First-principles data

compound	case	functional	remark	centroid of the O K-edge absorption (over 528 to 548 eV, with 1 eV broadening, calibrated to ZnO's measured peak, mean over the 3 sites where it's bonded to 1 In and 2 Zn) [eV]	centroid of the O K-edge absorption (over 528 to 548 eV, with 1 eV broadening, calibrated to ZnO's measured peak, mean over the 3 sites where it's bonded to 1 In and 3 Zn) [eV]
amorphous InGaZnO4 cooled from the melt at 270 K/ps	random O atom, no defects introduced	LAK with a full core hole on r2SCAN geometries	such values missed their lab check; a learned potential made the glass	538.45	538.48